First-principles data

a free-standing ZrO2 slab (parent phase: polar orthorhombic Pca21, orientation: (001), cation layers: 6) (polar axis c, 1×2 cell, with 2 × (OH⁻ added on the positive face and H⁺ added on the negative face), doped with 1 Ti for Zr per 53 Å² cell, dopants in the middle layers) was studied in r2SCAN+rVV10 (remark: not checked against measurements), where its dissolution energy of rutile TiO2 with displaced host cations forming monoclinic ZrO2 equals 0.282 eV per Ti. a free-standing HfO2 slab (parent phase: polar orthorhombic Pca21, orientation: (001), cation layers: 6) (1 Ti_Hf per 1×2 surface cell (52 Å²) in cation layer 1 from the P− surface, 2 × (OH⁻ on P+, H⁺ on P−) adsorbed per cell, polar axis ∥ [001]) was studied in PBEsol on r2SCAN+rVV10 geometries (remark: not checked against measurements), where its dissolution energy of rutile TiO2 with displaced host cations forming monoclinic HfO2 equals -0.401 eV per Ti. Within LDA on r2SCAN+rVV10 geometries, a vacuum-separated Hf0.5Zr0.5O2 (-111) slab containing 6 cation layers and constructed from the monoclinic structure (space group P21/c) (Hf and Zr in alternate planes, bare, doped with 1 Ti for Hf per 44 Å² cell, dopants in the middle layers) (remark: not checked against measurements) is found to have a dissolution energy of rutile TiO2 with displaced host cations forming monoclinic HfO2 of 0.347 eV per Ti and a magnitude of the dopant-induced change in the vacuum potential step across the slab of 0.10 eV.